| Crystal | System | Functional | Calculated min. direct gap [eV] | lab value |
|---|---|---|---|---|
| 3R-WS2 | at 4.5 GPa | PBE+D3(BJ) | 1.985 | WS2 (3R, R3m) at ambient pressure: smallest direct gap 2.06 eV (77 K, A exciton transition energy, exciton binding not added) |